DFT results

- C₁₆H₁₀N₂O₃ (P1̄): r2SCAN+rVV10 energy of formation -0.14 eV per atom